Calculated properties

monoclinic TlNiS [No. 14] by r2SCAN+rVV10 => g(E_F) 0.051 per eV per atom
monoclinic Mg8Cu2Ag [No. 12] by r²SCAN => mean net atomic charge of Mg from Bader analysis 1.10 e, mean net atomic charge of Cu from Bader analysis -2.69 e, mean net atomic charge of Ag from Bader analysis -3.44 e
triclinic NbP2S6 [No. 1] by r2SCAN+rVV10 => bulk modulus K 24 GPa
orthorhombic Y3Pt3Zn [No. 63] by r²SCAN => Fermi-level density of states g(E_F) in the presence of SOC 0.58 per eV per atom, E_coh (SOC) 5.31 eV/atom